Relaxed structures from a DFT study of these cases:
- a P vacancy with added H near the interface of pseudomorphic In0.5Ga0.5As on InP(001)
- a P vacancy near the interface of pseudomorphic In0.5Ga0.5As on InP(001)

They can include metastable forms and reference structures, such as a clean host or a free molecule. Learned potentials proposed many of the starting structures, and made any amorphous part.

A periodic cell (As56Ga24HIn72P40, charge +1), relaxed in r2SCAN:
193
Lattice="11.8138 0 0 0 11.8138 0 0 0 35.5036" pbc="T T T"
As 4.373 1.565 0.778
As 10.287 1.566 0.778
As 1.535 4.331 0.779
As 7.442 4.332 0.78
As 4.382 7.475 0.786
As 10.286 7.473 0.781
As 1.537 10.244 0.778
As 7.439 10.235 0.786
In 0.005 5.903 2.223
In 5.914 5.904 2.226
In 0.004 11.811 2.224
In 5.908 11.812 2.223
Ga 2.955 2.949 2.257
Ga 8.864 2.948 2.256
Ga 2.955 8.859 2.257
Ga 8.863 8.853 2.26
As 1.604 1.458 3.697
As 7.511 1.458 3.694
As 4.306 4.444 3.694
As 10.213 4.444 3.694
As 1.605 7.365 3.695
As 7.513 7.363 3.7
As 4.305 10.352 3.696
As 10.213 10.351 3.694
In 0.001 2.952 5.149
In 5.908 2.952 5.148
In 0.001 8.859 5.148
In 5.908 8.859 5.149
Ga 2.955 5.905 5.174
Ga 8.863 5.904 5.176
Ga 2.955 11.813 5.175
Ga 8.861 11.812 5.174
As 4.319 1.477 6.62
As 10.225 1.476 6.62
As 1.589 4.43 6.62
As 7.495 4.429 6.621
As 4.318 7.383 6.62
As 10.226 7.383 6.621
As 1.588 10.337 6.62
As 7.496 10.337 6.62
In 0 0 8.095
In 5.907 0 8.095
Ga 2.953 2.954 8.076
Ga 8.86 2.953 8.077
In 0 5.907 8.096
In 5.907 5.907 8.095
Ga 2.953 8.861 8.076
Ga 8.86 8.861 8.077
As 1.595 1.487 9.546
As 7.502 1.486 9.546
As 4.309 4.423 9.546
As 10.215 4.423 9.546
As 1.595 7.394 9.546
As 7.502 7.393 9.546
As 4.309 10.33 9.546
As 10.215 10.33 9.546
Ga 2.952 0.002 10.999
Ga 8.858 0.002 10.999
In 5.905 2.955 11.019
In 11.812 2.955 11.019
Ga 2.951 5.909 10.999
Ga 8.858 5.909 10.999
In 5.905 8.862 11.019
In 11.812 8.862 11.019
As 4.315 1.463 12.472
As 10.222 1.463 12.471
As 7.493 4.449 12.471
As 1.586 4.45 12.471
As 4.314 7.37 12.471
As 10.222 7.37 12.472
As 1.586 10.356 12.471
As 7.492 10.357 12.471
Ga 2.95 2.958 13.901
Ga 8.857 2.957 13.902
Ga 2.95 8.864 13.902
Ga 8.857 8.865 13.9
In 5.904 0.003 13.966
In 11.81 0.003 13.965
In 5.902 5.91 13.964
In 11.81 5.91 13.966
As 1.598 1.515 15.394
As 7.505 1.515 15.397
As 4.299 4.401 15.396
As 10.207 4.401 15.397
As 1.598 7.421 15.397
As 7.503 7.423 15.392
As 4.3 10.308 15.397
As 10.206 10.309 15.396
Ga 2.948 0.006 16.816
Ga 8.856 0.005 16.819
Ga 2.948 5.911 16.819
Ga 8.853 5.915 16.813
In 5.902 2.958 16.893
In 11.81 2.957 16.892
In 5.902 8.865 16.893
In 11.809 8.866 16.893
As 4.356 1.382 18.31
As 10.267 1.381 18.312
As 1.537 4.536 18.312
As 7.442 4.543 18.308
As 4.359 7.288 18.312
As 10.261 7.289 18.308
As 1.536 10.447 18.31
As 7.444 10.444 18.312
In 5.899 0.006 19.908
In 11.81 0.007 19.914
In 2.946 2.957 19.863
In 8.857 2.968 19.852
In 5.899 5.911 19.913
In 11.799 5.91 19.904
In 2.947 8.869 19.856
In 8.856 8.868 19.861
P 1.463 1.508 21.376
P 7.368 1.519 21.354
P 4.427 4.413 21.372
P 10.338 4.412 21.373
P 1.452 7.416 21.354
P 7.373 7.412 21.369
P 4.426 10.324 21.366
P 10.337 10.323 21.372
In 2.946 0.007 22.823
In 8.856 0.032 22.799
In 2.921 5.911 22.799
In 8.854 5.913 22.817
In 5.899 8.868 22.849
In 5.898 2.955 22.857
In 11.806 2.961 22.868
In -0.001 8.869 22.857
P 4.418 1.478 24.325
P 10.324 1.477 24.331
P 1.474 4.446 24.331
P 7.39 4.436 24.324
P 4.384 7.392 24.29
P 10.334 7.375 24.324
P 1.474 10.352 24.325
P 7.373 10.386 24.29
In 5.816 5.862 25.719
In 8.906 8.952 25.717
In 5.895 0.01 25.799
In 11.809 0.005 25.8
In 8.833 2.934 25.806
In 2.948 2.958 25.799
In 0.018 5.934 25.807
In 2.944 8.872 25.798
P 7.169 7.599 27.059
P 1.487 1.465 27.277
P 7.383 1.457 27.293
P 4.428 4.424 27.295
P 10.381 4.387 27.269
P 1.494 7.382 27.293
P 10.345 10.341 27.295
P 4.407 10.361 27.282
H 8.01 6.759 27.838
In 2.946 0.006 28.781
In 0.046 2.907 28.781
In 5.901 2.924 28.751
In 2.957 5.9 28.781
In 0.028 8.865 28.751
In 5.837 8.93 28.821
In 8.867 11.81 28.782
In 9.216 5.549 29.152
P 4.428 1.481 30.255
P 10.336 1.478 30.258
P 1.489 4.416 30.257
P 7.355 4.36 30.312
P 4.424 7.381 30.261
P 10.389 7.424 30.308
P 1.484 10.325 30.255
P 7.399 10.327 30.261
In 0.005 11.806 31.724
In 5.906 11.81 31.724
In 2.96 2.947 31.765
In 8.869 2.894 31.819
In 0.058 5.898 31.775
In 5.905 5.925 31.751
In 2.957 8.861 31.765
In 8.842 8.862 31.794
P 1.475 1.448 33.212
P 7.368 1.423 33.245
P 4.44 4.447 33.218
P 10.35 4.446 33.218
P 1.499 7.369 33.245
P 7.383 7.354 33.237
P 4.439 10.357 33.215
P 10.348 10.356 33.218
In 0.009 2.944 34.681
In 5.906 2.951 34.688
In 8.872 5.896 34.745
In 0.001 8.86 34.689
In 5.903 8.863 34.686
In 2.956 11.811 34.73
In 2.971 5.897 34.75
In 8.869 11.795 34.751

A periodic cell (As56Ga24HIn72P40, charge +1), relaxed in r2SCAN:
193
Lattice="11.8138 0 0 0 11.8138 0 0 0 35.5036" pbc="T T T"
As 4.367 1.563 0.781
As 10.278 1.565 0.778
As 1.526 4.329 0.781
As 7.434 4.332 0.779
As 4.37 7.471 0.779
As 10.272 7.47 0.783
As 1.528 10.24 0.778
As 7.433 10.234 0.784
In 5.903 5.903 2.22
In 11.809 5.902 2.221
In 5.902 11.809 2.221
In 11.811 11.81 2.221
Ga 2.949 2.948 2.256
Ga 8.857 2.949 2.253
Ga 2.949 8.857 2.253
Ga 8.853 8.853 2.26
As 1.599 1.456 3.697
As 7.506 1.456 3.694
As 4.301 4.443 3.694
As 10.207 4.443 3.695
As 1.599 7.363 3.694
As 7.504 7.361 3.698
As 4.3 10.35 3.695
As 10.207 10.35 3.694
In 5.904 2.951 5.145
In 11.811 2.951 5.146
In 5.903 8.858 5.147
In 11.811 8.858 5.145
Ga 2.951 5.904 5.172
Ga 8.857 5.903 5.173
Ga 2.951 11.81 5.173
Ga 8.858 11.811 5.171
As 4.316 1.475 6.619
As 10.223 1.475 6.62
As 1.586 4.427 6.619
As 7.493 4.426 6.62
As 4.315 7.381 6.62
As 10.223 7.382 6.619
As 1.586 10.334 6.62
As 7.493 10.334 6.619
Ga 2.952 2.952 8.074
Ga 8.859 2.952 8.075
In 5.905 5.905 8.092
In 11.813 5.906 8.092
Ga 2.952 8.859 8.075
Ga 8.859 8.859 8.074
In 5.906 11.812 8.092
In 11.813 11.813 8.092
As 1.596 1.483 9.545
As 7.503 1.483 9.545
As 4.309 4.421 9.545
As 10.216 4.421 9.545
As 1.596 7.39 9.545
As 7.503 7.39 9.545
As 4.309 10.328 9.545
As 10.216 10.328 9.545
Ga 2.954 0 10.997
Ga 8.861 0 10.997
In 0 2.954 11.016
In 5.907 2.954 11.015
Ga 2.954 5.907 10.997
Ga 8.861 5.907 10.997
In 0.001 8.861 11.015
In 5.908 8.861 11.016
As 4.319 1.461 12.47
As 10.225 1.462 12.471
As 1.589 4.447 12.471
As 7.496 4.447 12.471
As 4.319 7.368 12.471
As 10.226 7.369 12.47
As 1.59 10.353 12.471
As 7.497 10.354 12.47
Ga 2.956 2.955 13.898
Ga 8.862 2.956 13.9
Ga 2.956 8.862 13.9
Ga 8.864 8.864 13.897
In 0.002 0.002 13.962
In 5.909 0.002 13.962
In 0.002 5.909 13.962
In 5.908 5.908 13.962
As 1.605 1.512 15.394
As 7.512 1.512 15.396
As 4.306 4.398 15.396
As 10.214 4.4 15.396
As 1.605 7.418 15.396
As 7.513 7.42 15.39
As 4.307 10.306 15.396
As 10.214 10.307 15.397
Ga 2.957 0.005 16.815
Ga 8.865 0.006 16.816
Ga 2.955 5.908 16.816
Ga 8.863 5.914 16.812
In 0.006 2.957 16.889
In 5.909 2.954 16.891
In 0.006 8.865 16.89
In 5.915 8.864 16.886
As 4.365 1.379 18.314
As 10.278 1.38 18.312
As 1.547 4.532 18.314
As 7.451 4.54 18.305
As 4.373 7.284 18.305
As 10.276 7.286 18.309
As 1.548 10.444 18.312
As 7.454 10.444 18.31
In 8.872 2.973 19.847
In 2.974 8.871 19.848
In 0.011 0.011 19.913
In 5.908 0.001 19.908
In 2.957 2.956 19.867
In 0.001 5.908 19.907
In 5.903 5.903 19.908
In 8.873 8.872 19.853
P 7.372 1.529 21.347
P 1.498 7.402 21.348
P 1.476 1.506 21.381
P 4.439 4.41 21.379
P 10.349 4.414 21.377
P 7.382 7.412 21.354
P 4.444 10.319 21.378
P 10.352 10.322 21.372
In 2.962 0.007 22.831
In 8.873 0.059 22.776
In 2.954 5.906 22.829
In 8.84 5.908 22.804
In 5.908 8.84 22.848
In 0.058 8.871 22.822
In 0.006 2.962 22.873
In 5.907 2.955 22.871
P 4.43 1.471 24.339
P 10.337 1.476 24.335
P 1.484 4.444 24.339
P 7.399 4.438 24.33
P 4.423 7.383 24.331
P 10.386 7.35 24.283
P 1.491 10.351 24.336
P 7.363 10.404 24.279
In 9.214 9.216 25.461
In 0.047 0.047 25.813
In 5.906 0.027 25.843
In 2.947 2.948 25.813
In 8.868 2.959 25.816
In 5.832 5.831 25.771
In 0.026 5.907 25.844
In 2.959 8.867 25.816
H 8.004 7.995 26.725
P 1.489 1.49 27.315
P 7.386 1.495 27.299
P 4.406 4.404 27.315
P 10.345 4.43 27.297
P 1.494 7.387 27.299
P 4.432 10.343 27.297
P 10.387 10.386 27.33
P 7.165 7.164 27.522
In 8.835 0.022 28.793
In 5.896 2.942 28.797
In 11.81 2.95 28.794
In 2.943 5.896 28.799
In 0.021 8.834 28.792
In 2.951 11.809 28.795
In 8.902 5.818 28.878
In 5.821 8.902 28.875
P 4.419 1.475 30.267
P 10.327 1.479 30.262
P 1.474 4.416 30.267
P 7.371 4.381 30.303
P 4.386 7.374 30.302
P 10.333 7.393 30.268
P 1.476 10.324 30.262
P 7.392 10.331 30.267
In -0.001 5.899 31.739
In 5.9 11.812 31.739
In 11.808 11.807 31.729
In 2.947 2.946 31.773
In 8.857 2.923 31.798
In 5.899 5.899 31.75
In 2.924 8.856 31.797
In 8.856 8.855 31.78
P 1.464 1.446 33.218
P 7.369 1.434 33.239
P 4.426 4.443 33.227
P 10.337 4.446 33.221
P 1.453 7.351 33.239
P 7.374 7.356 33.224
P 4.428 10.354 33.221
P 10.339 10.356 33.221
In 5.9 2.947 34.688
In 11.811 2.947 34.681
In 2.947 5.899 34.742
In 8.857 5.9 34.737
In 5.9 8.856 34.683
In 11.801 8.857 34.691
In 2.948 11.81 34.735
In 8.857 11.8 34.746

A periodic cell (As56Ga24HIn72P40, charge +1), relaxed in r2SCAN:
193
Lattice="11.8138 0 0 0 11.8138 0 0 0 35.5036" pbc="T T T"
As 4.38 1.576 0.779
As 10.291 1.578 0.782
As 1.54 4.341 0.779
As 7.448 4.347 0.784
As 4.386 7.485 0.784
As 10.288 7.483 0.779
As 7.447 10.249 0.779
As 1.541 10.252 0.781
In 0.006 0.004 2.222
In 5.911 0.004 2.219
In 0.005 5.91 2.22
In 5.914 5.913 2.226
Ga 2.958 2.956 2.255
Ga 8.866 2.958 2.256
Ga 2.959 8.865 2.256
Ga 8.865 8.864 2.255
As 1.607 1.463 3.696
As 7.514 1.463 3.694
As 4.308 4.45 3.695
As 10.216 4.451 3.696
As 1.607 7.37 3.694
As 7.516 7.372 3.698
As 4.309 10.358 3.696
As 10.215 10.357 3.695
In 0.002 2.954 5.146
In 5.909 2.954 5.145
In 0.002 8.861 5.145
In 5.909 8.862 5.147
Ga 2.956 0.002 5.173
Ga 8.862 0.001 5.172
Ga 2.955 5.908 5.172
Ga 8.864 5.909 5.174
As 4.32 1.478 6.62
As 10.226 1.478 6.62
As 1.59 4.43 6.62
As 7.497 4.43 6.619
As 4.319 7.385 6.62
As 10.227 7.385 6.621
As 1.59 10.337 6.619
As 7.497 10.338 6.62
Ga 2.952 2.952 8.075
Ga 8.859 2.952 8.074
In -0.001 5.905 8.093
In 5.905 5.905 8.092
Ga 2.952 8.859 8.074
Ga 8.859 8.859 8.075
In 5.906 11.812 8.093
In 11.812 11.812 8.092
As 1.595 1.482 9.545
As 7.502 1.482 9.545
As 4.308 4.42 9.546
As 10.215 4.42 9.545
As 1.595 7.389 9.545
As 7.502 7.389 9.544
As 4.308 10.327 9.546
As 10.215 10.327 9.546
In 5.903 2.948 11.015
In 11.81 2.949 11.016
Ga 2.949 5.903 10.997
Ga 8.856 5.903 10.997
In 5.903 8.856 11.016
In 11.81 8.856 11.015
Ga 2.949 11.81 10.997
Ga 8.856 11.81 10.997
As 4.314 1.456 12.471
As 10.22 1.457 12.471
As 1.584 4.442 12.471
As 7.491 4.441 12.47
As 4.312 7.363 12.47
As 10.22 7.363 12.471
As 1.584 10.348 12.471
As 7.491 10.349 12.471
Ga 2.947 2.948 13.899
Ga 8.854 2.948 13.899
Ga 2.947 8.854 13.899
Ga 8.855 8.856 13.899
In 5.898 5.898 13.96
In 11.807 5.901 13.963
In 5.901 11.807 13.963
In 11.807 11.807 13.961
As 1.596 1.503 15.394
As 7.503 1.504 15.396
As 4.297 4.39 15.398
As 10.204 4.391 15.396
As 1.596 7.41 15.396
As 7.501 7.409 15.39
As 4.297 10.298 15.397
As 10.205 10.299 15.397
Ga 2.944 5.899 16.817
Ga 8.849 5.901 16.812
Ga 2.944 11.807 16.815
Ga 8.855 11.81 16.816
In 5.899 2.944 16.891
In 11.807 2.945 16.889
In 5.9 8.849 16.886
In 11.81 8.855 16.891
As 4.354 1.367 18.312
As 10.267 1.368 18.314
As 1.534 4.522 18.313
As 7.442 4.524 18.31
As 4.356 7.275 18.31
As 10.259 7.278 18.304
As 1.535 10.435 18.314
As 7.444 10.427 18.304
In 2.941 2.941 19.861
In 8.858 2.951 19.856
In 5.894 5.894 19.905
In 11.791 5.895 19.899
In 2.951 8.858 19.857
In 8.863 8.864 19.856
In 5.894 11.792 19.9
In 11.809 11.81 19.918
P 7.381 1.472 21.348
P 1.44 7.412 21.347
P 1.464 1.494 21.381
P 4.427 4.397 21.372
P 10.334 4.401 21.378
P 7.371 7.402 21.354
P 4.43 10.305 21.378
P 10.339 10.31 21.378
In 8.862 0 22.828
In 5.896 2.897 22.822
In 2.895 5.896 22.777
In 8.86 5.929 22.805
In 5.929 8.861 22.849
In 2.947 11.807 22.831
In 11.806 2.949 22.873
In -0.001 8.862 22.87
P 4.419 1.461 24.336
P 10.326 1.469 24.339
P 1.476 4.434 24.335
P 7.415 4.386 24.285
P 4.366 7.404 24.279
P 10.332 7.369 24.331
P 1.482 10.341 24.338
P 7.384 10.348 24.332
In 5.552 5.555 25.464
In 0.009 0.011 25.812
In 2.909 2.909 25.812
In 8.863 2.93 25.843
In 11.811 5.902 25.816
In 2.928 8.864 25.842
In 8.943 8.941 25.773
In 5.902 11.81 25.817
H 6.79 6.771 26.696
P 1.465 1.466 27.316
P 7.382 1.46 27.3
P 4.385 4.384 27.331
P 10.342 4.426 27.297
P 1.459 7.382 27.299
P 4.428 10.339 27.296
P 10.37 10.368 27.316
P 7.605 7.602 27.518
In 2.961 0.006 28.795
In 8.874 0.013 28.799
In 5.937 2.935 28.793
In 0.006 2.959 28.794
In 2.934 5.935 28.794
In 0.015 8.874 28.799
In 8.952 5.867 28.877
In 5.867 8.947 28.872
P 4.433 1.494 30.262
P 10.341 1.496 30.268
P 1.492 4.429 30.262
P 7.392 4.423 30.268
P 4.425 7.392 30.268
P 10.374 7.412 30.303
P 1.496 10.338 30.268
P 7.409 10.368 30.299
In 0.01 0.009 31.731
In 5.915 5.914 31.738
In 5.914 0.031 31.753
In 2.963 2.962 31.771
In 8.871 2.957 31.781
In 0.033 5.912 31.756
In 2.958 8.87 31.781
In 8.871 8.871 31.792
P 1.481 1.462 33.219
P 7.389 1.472 33.238
P 4.444 4.46 33.222
P 10.354 4.462 33.222
P 1.492 7.37 33.239
P 7.385 7.366 33.224
P 4.446 10.37 33.222
P 10.357 10.374 33.228
In 2.959 0.007 34.735
In 8.87 0.008 34.742
In 0.009 2.958 34.681
In 5.912 2.968 34.691
In 2.97 5.911 34.746
In 8.87 5.912 34.737
In 0.009 8.869 34.688
In 5.913 8.868 34.683

A periodic cell (As56Ga24HIn72P40, charge +1), relaxed in r2SCAN:
193
Lattice="11.8138 0 0 0 11.8138 0 0 0 35.5036" pbc="T T T"
As 4.367 1.574 0.776
As 10.276 1.575 0.782
As 1.527 4.343 0.782
As 7.433 4.342 0.78
As 4.372 7.485 0.78
As 10.277 7.484 0.779
As 7.432 10.247 0.779
As 1.529 10.252 0.777
In 5.901 0.005 2.222
In 11.81 0.004 2.224
In 5.902 5.913 2.224
In 11.808 5.913 2.224
Ga 2.95 2.958 2.257
Ga 8.855 2.959 2.258
Ga 2.949 8.867 2.255
Ga 8.855 8.866 2.257
As 1.599 1.464 3.695
As 7.505 1.464 3.694
As 4.301 4.45 3.695
As 10.207 4.452 3.696
As 1.599 7.372 3.694
As 7.506 7.371 3.695
As 4.3 10.358 3.696
As 10.207 10.357 3.696
In 5.904 2.957 5.149
In 11.81 2.957 5.149
In 5.903 8.864 5.148
In 11.811 8.864 5.149
Ga 2.95 0.004 5.175
Ga 8.857 0.004 5.174
Ga 2.95 5.911 5.174
Ga 8.857 5.911 5.176
As 4.316 1.479 6.621
As 10.223 1.479 6.62
As 1.586 4.433 6.62
As 7.493 4.433 6.621
As 4.316 7.386 6.62
As 10.223 7.386 6.621
As 1.586 10.339 6.621
As 7.493 10.339 6.621
In 5.905 0.002 8.097
In 11.812 0.003 8.096
Ga 2.951 2.956 8.077
Ga 8.859 2.955 8.078
In 5.905 5.909 8.096
In 11.812 5.909 8.097
Ga 2.952 8.862 8.078
Ga 8.858 8.863 8.077
As 1.596 1.486 9.547
As 7.503 1.486 9.547
As 4.309 4.423 9.547
As 10.216 4.423 9.547
As 1.596 7.393 9.547
As 7.503 7.393 9.547
As 4.309 10.33 9.547
As 10.216 10.33 9.547
Ga 2.953 0.001 11.001
Ga 8.86 0 11.001
In 0 2.954 11.021
In 5.906 2.954 11.02
Ga 2.953 5.907 11.001
Ga 8.86 5.907 11.001
In 0 8.861 11.02
In 5.907 8.861 11.021
As 4.319 1.46 12.473
As 10.226 1.459 12.473
As 1.59 4.446 12.474
As 7.496 4.446 12.473
As 4.319 7.366 12.474
As 10.226 7.367 12.473
As 1.589 10.353 12.474
As 7.497 10.353 12.474
Ga 2.955 2.953 13.904
Ga 8.861 2.951 13.903
Ga 2.954 8.859 13.903
Ga 8.862 8.859 13.905
In 0.001 -0.001 13.969
In 5.908 0 13.967
In 0.002 5.907 13.967
In 5.908 5.906 13.969
As 1.605 1.508 15.399
As 7.511 1.507 15.4
As 4.307 4.395 15.4
As 10.213 4.395 15.395
As 1.606 7.415 15.4
As 7.512 7.414 15.4
As 4.307 10.302 15.398
As 10.213 10.301 15.4
Ga 2.958 5.906 16.822
Ga 8.865 5.902 16.82
Ga 2.956 11.811 16.82
Ga 8.862 11.809 16.822
In 0.001 2.953 16.893
In 5.91 2.951 16.897
In 0.003 8.858 16.897
In 5.909 8.858 16.895
As 4.368 1.37 18.314
As 10.274 1.374 18.312
As 1.544 4.53 18.312
As 7.456 4.527 18.315
As 4.371 7.28 18.317
As 10.276 7.275 18.315
As 1.548 10.435 18.315
As 7.452 10.432 18.317
In 0.005 0 19.909
In 2.953 2.949 19.857
In 8.863 2.946 19.866
In 0.008 5.905 19.918
In 5.92 5.906 19.915
In 8.862 8.848 19.863
In 2.96 8.859 19.865
In 5.909 11.807 19.916
P 1.476 1.495 21.372
P 7.378 1.493 21.375
P 4.44 4.404 21.359
P 10.349 4.401 21.373
P 1.478 7.407 21.375
P 7.388 7.397 21.385
P 4.443 10.307 21.38
P 10.347 10.31 21.359
In 2.979 5.913 22.812
In 8.874 5.893 22.835
In 2.957 11.81 22.824
In 8.854 11.788 22.812
In 0.004 2.949 22.858
In 5.898 2.95 22.854
In 0.003 8.869 22.855
In 5.914 8.853 22.871
P 10.347 1.435 24.307
P 4.431 1.459 24.329
P 1.516 4.421 24.307
P 7.386 4.414 24.325
P 4.441 7.365 24.339
P 10.355 7.378 24.326
P 1.492 10.338 24.329
P 7.4 10.328 24.339
In 8.808 2.836 25.752
In 2.99 2.967 25.797
In 5.928 5.9 25.816
In 0.118 5.957 25.754
In 8.867 8.84 25.815
In 2.971 8.862 25.798
In 5.905 11.796 25.798
In 11.8 11.779 25.798
H 9.368 5.403 26.333
P 10.193 4.572 27.142
P 7.361 1.45 27.308
P 1.481 1.471 27.252
P 4.446 4.43 27.295
P 1.502 7.405 27.308
P 7.373 7.393 27.32
P 4.426 10.343 27.289
P 10.339 10.323 27.295
In 5.902 2.951 28.78
In 2.987 5.922 28.762
In 0.003 8.865 28.78
In 5.892 8.876 28.781
In 2.962 11.805 28.78
In 8.846 11.781 28.762
In 8.805 5.962 28.893
In 0.213 2.741 29.002
P 4.414 1.492 30.255
P 10.281 1.475 30.27
P 7.362 4.411 30.285
P 1.496 4.473 30.272
P 4.421 7.403 30.263
P 10.342 7.419 30.285
P 1.475 10.34 30.255
P 7.379 10.333 30.263
In 5.897 0.007 31.724
In 5.891 5.922 31.739
In 11.81 11.801 31.742
In 2.967 2.957 31.785
In 8.843 2.975 31.801
In 11.793 5.925 31.758
In 2.947 8.871 31.765
In 8.845 8.877 31.781
P 1.462 1.462 33.213
P 7.366 1.454 33.222
P 4.428 4.467 33.23
P 10.339 4.458 33.235
P 1.471 7.372 33.222
P 7.372 7.366 33.223
P 4.43 10.367 33.215
P 10.33 10.369 33.229
In 2.949 0.005 34.731
In 8.849 0.01 34.745
In -0.001 2.955 34.691
In 5.901 2.958 34.686
In 2.944 5.918 34.745
In 8.85 5.917 34.744
In 5.899 8.869 34.68
In 11.81 8.867 34.685

A periodic cell (As56Ga24HIn72P40, charge +1), relaxed in r2SCAN:
193
Lattice="11.8138 0 0 0 11.8138 0 0 0 35.5036" pbc="T T T"
As 4.376 1.562 0.777
As 10.287 1.567 0.78
As 1.533 4.329 0.78
As 7.442 4.33 0.779
As 4.378 7.471 0.782
As 10.286 7.472 0.78
As 1.538 10.24 0.777
As 7.443 10.239 0.783
In 0.004 5.901 2.224
In 5.911 5.901 2.225
In 0.005 11.809 2.222
In 5.909 11.81 2.224
Ga 2.956 2.947 2.256
Ga 8.864 2.948 2.257
Ga 2.955 8.856 2.257
Ga 8.864 8.854 2.258
As 1.605 1.456 3.696
As 7.512 1.456 3.696
As 4.306 4.442 3.694
As 10.213 4.443 3.696
As 1.605 7.363 3.696
As 7.512 7.362 3.696
As 4.306 10.35 3.696
As 10.214 10.35 3.694
In 0.002 2.949 5.149
In 5.908 2.95 5.149
In 0.002 8.857 5.149
In 5.909 8.856 5.149
Ga 2.955 5.903 5.174
Ga 8.862 5.903 5.176
Ga 2.955 11.81 5.175
Ga 8.863 11.81 5.175
As 4.319 1.474 6.621
As 10.226 1.474 6.621
As 1.589 4.427 6.62
As 7.496 4.428 6.622
As 4.319 7.381 6.621
As 10.226 7.381 6.622
As 1.589 10.334 6.621
As 7.496 10.334 6.62
Ga 2.954 2.951 8.078
Ga 8.861 2.951 8.078
In 0.001 5.904 8.097
In 5.907 5.905 8.097
Ga 2.954 8.858 8.078
Ga 8.861 8.858 8.078
In 0.001 11.812 8.097
In 5.908 11.811 8.097
As 1.596 1.484 9.548
As 7.503 1.484 9.547
As 4.309 4.421 9.548
As 10.216 4.421 9.548
As 1.596 7.391 9.547
As 7.503 7.391 9.548
As 4.309 10.328 9.547
As 10.216 10.328 9.548
Ga 2.953 0 11.001
Ga 8.859 0 11.001
In -0.001 2.953 11.021
In 5.906 2.952 11.02
Ga 2.952 5.907 11.001
Ga 8.859 5.907 11.002
In 0 8.86 11.02
In 5.906 8.86 11.021
As 4.316 1.461 12.474
As 10.222 1.461 12.474
As 1.586 4.448 12.474
As 7.493 4.447 12.474
As 4.315 7.368 12.474
As 10.223 7.368 12.474
As 1.587 10.354 12.474
As 7.494 10.355 12.474
Ga 2.951 2.955 13.904
Ga 8.858 2.955 13.905
Ga 2.951 8.861 13.905
Ga 8.859 8.863 13.904
In 5.905 0.001 13.969
In 11.811 0.001 13.968
In 5.903 5.907 13.968
In 11.811 5.908 13.969
As 1.599 1.512 15.398
As 7.506 1.513 15.4
As 4.3 4.399 15.401
As 10.207 4.4 15.4
As 1.598 7.419 15.4
As 7.506 7.419 15.396
As 4.301 10.306 15.4
As 10.208 10.307 15.401
Ga 2.949 0.003 16.82
Ga 8.858 0.005 16.823
Ga 2.947 5.909 16.823
Ga 8.855 5.912 16.82
In 5.903 2.956 16.898
In 11.811 2.956 16.895
In 5.905 8.861 16.894
In 11.81 8.864 16.898
As 4.357 1.379 18.315
As 10.267 1.382 18.317
As 1.535 4.535 18.317
As 7.443 4.539 18.315
As 4.362 7.285 18.313
As 10.263 7.288 18.315
As 1.538 10.445 18.315
As 7.446 10.441 18.313
In 5.901 0.001 19.91
In 11.811 0.008 19.917
In 2.945 2.956 19.865
In 8.858 2.967 19.863
In 5.898 5.91 19.918
In 11.8 5.909 19.915
In 2.952 8.866 19.858
In 8.857 8.869 19.867
P 1.463 1.508 21.38
P 7.372 1.505 21.36
P 4.428 4.408 21.376
P 10.331 4.418 21.386
P 1.465 7.411 21.359
P 7.37 7.413 21.373
P 4.429 10.32 21.372
P 10.341 10.322 21.376
In 2.949 0.005 22.824
In 8.865 0.027 22.812
In 2.927 5.902 22.813
In 8.845 5.921 22.835
In 5.902 2.946 22.855
In 11.805 2.962 22.871
In 0.007 8.864 22.854
In 5.901 8.866 22.858
P 4.414 1.476 24.329
P 10.319 1.487 24.339
P 1.464 4.45 24.339
P 7.364 4.437 24.326
P 4.389 7.394 24.307
P 10.333 7.4 24.325
P 1.474 10.356 24.329
P 7.372 10.38 24.307
In 0 0.019 25.799
In 5.919 0.036 25.798
In 2.934 2.952 25.798
In 8.852 2.975 25.816
In 5.787 5.858 25.754
In 11.792 5.914 25.817
In 2.915 8.848 25.797
In 8.911 8.979 25.752
H 8.35 6.411 26.333
P 7.526 7.242 27.142
P 1.48 1.472 27.29
P 7.38 1.492 27.295
P 4.403 4.41 27.308
P 10.346 4.422 27.321
P 1.459 7.385 27.296
P 4.424 10.343 27.252
P 10.359 10.365 27.308
In 2.943 0.009 28.781
In 8.873 0.033 28.762
In 0.012 2.939 28.781
In 5.902 2.949 28.78
In 2.918 5.892 28.762
In 0.003 8.864 28.78
In 8.914 5.854 28.894
In 5.692 9.073 29.001
P 4.43 1.475 30.255
P 10.34 1.481 30.263
P 1.484 4.412 30.263
P 7.377 4.395 30.285
P 4.41 7.341 30.272
P 10.357 7.404 30.286
P 1.492 10.322 30.255
P 7.437 10.339 30.269
In 5.909 0.012 31.742
In 0.014 5.892 31.739
In 0.008 11.807 31.724
In 2.958 2.943 31.765
In 8.873 2.937 31.781
In 5.926 5.889 31.758
In 8.876 8.84 31.802
In 2.938 8.857 31.786
P 1.475 1.447 33.215
P 7.389 1.444 33.229
P 4.434 4.442 33.222
P 10.347 4.448 33.223
P 1.477 7.347 33.23
P 7.38 7.356 33.235
P 4.443 10.352 33.214
P 10.353 10.361 33.222
In 0.006 2.945 34.68
In 5.909 2.946 34.685
In 2.961 5.896 34.745
In 8.869 5.897 34.744
In 0.004 8.856 34.686
In 5.906 8.859 34.691
In 2.956 11.809 34.731
In 8.869 11.804 34.746
